Simulation summary

compound; symmetry; case; method; surface energy per unit area [J m⁻²]
CSe2 (carbon diselenide); Cmce; (111) face; r2SCAN+rVV10; 0.1